Within r²SCAN+rVV10, hexagonal ZrMoN₂ (P6̄m2, hexagonal) is found to have a density of states within about 0.2 eV of the Fermi level of 0.222 states/eV per atom.
tetragonal Mn₂CoPd (P4/mmm, tetragonal) (under uniaxial strain of +1% in the [001] direction) was studied in LDA, where its density of states within about 0.2 eV of the Fermi level equals 0.692 states/eV per atom, its mean Fermi velocity equals 3.002 10⁵ m/s, its spin polarisation near the Fermi level equals 38.56 % and its largest spin moment on one atom equals 3.376 μB.
Within r2SCAN, cubic Ni₂AgGe (Fm3̄m, cubic) is found to have a density of states within about 0.2 eV of the Fermi level of 0.552 states/eV per atom, a mean Fermi velocity of 5.999 10⁵ m/s, a shear modulus (Hill average) of 9.66 GPa, a Young's modulus (Hill average) of 28.43 GPa, an elastic constant C11 of 176.6 GPa and an elastic constant C12 of 163.8 GPa.
Within TPSS, rock-salt europium sulphide (Fm3̄m, cubic) (+1.6% [111] uniaxial strain, lateral dimensions fixed) (remark: doubtful) is found to have a density of states within about 0.2 eV of the Fermi level of 0.814 states/eV per atom and a spin polarisation near the Fermi level of 83.77 %.
tetragonal vanadyl molybdate (I4mm, tetragonal) (at the lattice parameters of HfMoO₅) was studied in r2SCAN, where its density of states within about 0.2 eV of the Fermi level equals 0.375 states/eV per atom.
Within PBE, MoCoCu2 (Amm2) (+1% uniaxial strain along [100]) is found to have a density of states within about 0.2 eV of the Fermi level of 0.856 states/eV per atom, a spin polarisation near the Fermi level of -20.21 %, a largest spin moment on one atom of 0.562 μB, an energy relative to the unstrained cell of 0.904 meV/atom and a uniaxial stress, positive in tension of 2.468 GPa.
Within r2SCAN, rhombohedral LaPtZnGa (R3m, rhombohedral) is found to have a density of states within about 0.2 eV of the Fermi level of 0.584 states/eV per atom and a mean Fermi velocity of 4.106 10⁵ m/s.
orthorhombic Zn₃PSb (Pmm2, orthorhombic) (biaxial ε∥ = +1.2%, (001) plane) was studied in LDA, where its density of states within about 0.2 eV of the Fermi level equals 0.162 states/eV per atom and its mean in-plane stress, positive in tension equals 1.168 GPa.
Within PBEsol, monoclinic ZrPtCo₂Si₄ (Pm, monoclinic) (at a pressure of 8 GPa) is found to have a density of states within about 0.2 eV of the Fermi level of 0.420 states/eV per atom.
Within PBE, orthorhombic LaPt₂GeSi (Pmm2, orthorhombic) is found to have a density of states within about 0.2 eV of the Fermi level of 0.531 states/eV per atom.
CrB-type YSi (Cmcm) was studied in PBE, where its density of states within about 0.2 eV of the Fermi level equals 0.535 states/eV per atom and its mean Fermi velocity equals 4.317 10⁵ m/s.
orthorhombic Ti₃V₂N₅ (Immm, orthorhombic) (under uniaxial strain of -1.5% in the [100] direction) was studied in WC, where its density of states within about 0.2 eV of the Fermi level equals 0.620 states/eV per atom.
Pb2NbTiO6 (R3m) was studied in PBEsol, where its density of states within about 0.2 eV of the Fermi level equals 0.264 states/eV per atom.
Within PBEsol, tetragonal PtHgPb₄ (I422, tetragonal) is found to have a density of states within about 0.2 eV of the Fermi level of 0.389 states/eV per atom.
orthorhombic Hf₂ZrTaSi₄ (Pmmm, orthorhombic) (at a pressure of 12 GPa) was studied in PBE, where its density of states within about 0.2 eV of the Fermi level equals 0.488 states/eV per atom.
orthorhombic ordered In₁.₅Al₀.₅NSb (Cmm2, orthorhombic) was studied in revTPSS, where its density of states within about 0.2 eV of the Fermi level equals 0.267 states/eV per atom.